We ran DFT (PBEsol) on a substitutional Na impurity at the Ca site in CaO2 in C2/c (on 1 of 18 sublattice sites) and found that its M_tot per cell is 0.938 Bohr magnetons and its maximum site-projected spin moment is 0.062 Bohr magnetons.
We ran DFT (LDA) on a substitutional Mn impurity at the Cd site (site 2 of 6) in Cd8S7Se in Pmm2 (on 1 of 16 sublattice sites) and found that its M_tot per cell is 5 Bohr magnetons and its maximum site-projected spin moment is 4.616 Bohr magnetons.
We ran r2SCAN+D3(BJ) on a substitutional Ge impurity at the Cu site in CuSiO3 in Pmma (on 1 of 6 sublattice sites) (remark: not the ground state) and found that its M_tot per cell is 5 Bohr magnetons and its maximum site-projected spin moment is 0.732 Bohr magnetons.
We ran hybrid DFT (HSE06) on a substitutional Cu impurity at the Ru site in RuIr3Co3 in P63/m (on 1 of 4 sublattice sites) (remark: doubtful) and found that its M_tot per cell is 35.39 Bohr magnetons.